DFT results

an As dangling bond (backed by one Al, one Ga and one In) near the interface of Al2O3 on As-terminated In0.5Ga0.5As(001), 1.0 Å into the In0.5Ga0.5As from interface 2, the lower As-terminated (001) face of In0.5Ga0.5As against Al2O3, total charge -1, reaction: As-H → bare As + H in a nearby bond
functional: HISS + transition-state theory with a kT/h prefactor
remark: one path at one site in one model; the bonds that change differ from those named; not checked against measurements
log10 of the zero-point-energy-corrected forward reaction frequency in Hz (s⁻¹) at 125 °C: 1.6
log10 of the zero-point-energy-corrected forward reaction frequency in Hz (s⁻¹) at 400 °C: 6.4
log10 of the ZPE-corrected reverse rate constant in s⁻¹ at 125 °C: 2.5
log10 of the ZPE-corrected reverse rate constant in s⁻¹ at 400 °C: 7.0